Calculated properties

β-Si₃N₄, C-for-Si substitution (CSi), charge -3, spin 1/2, about C1 symmetry, nucleus: N with 1 C at 1.45 Å and 2 Si at 1.74 Å, 1.45 Å from the atom with the most spin by HSE06 hybrid DFT (remark: this charge is never the stable one) => principal ¹⁴N hyperfine value (smallest in size) 5.01 MHz, principal ¹⁴N hyperfine value (middle in size) -5.93 MHz, principal ¹⁴N hyperfine value (largest in size) -6.80 MHz, core-polarization part of the isotropic ¹⁴N hyperfine coupling -2.90 MHz